{"formula": "La3Ru2Sn7", "sg": "P2/m", "case": "Al substituting for Sn (site 2 of 4), 1 in 14", "xc": "BEEF-vdW", "D(E) averaged from about 0.4 eV below to about 0.4 eV above E_F [states/eV per atom]": 0.683}